First-principles data

crystal; space group; theory; remark; energy to give off solid S by the RPA [eV per S atom]
KLiS; P4/nmm; the RPA on a reaction (on r2SCAN's orbitals); -; 4.08
KCu₂S₃; Cmcm; the RPA on a reaction (on r2SCAN's orbitals); -; -0.23
TlPt₂S₃; P-3m1; the RPA on a reaction (on r2SCAN's orbitals, with some energies from r2SCAN); with the correction of another form of a product; 0.63
KPt₂S₃; R-3m; the RPA on a reaction (on r2SCAN's orbitals); -; 0.81
NaLiS; P4/nmm; the RPA on a reaction (on r2SCAN's orbitals); -; 4.09
RbLiS; P4/nmm; the RPA on a reaction (on r2SCAN's orbitals); -; 3.92
InSiS₃; P-31m; the RPA on a reaction (on r2SCAN's orbitals); -; 1.13
LiSbS; P4/nmm; the RPA on a reaction (on r2SCAN's orbitals); -; 0.22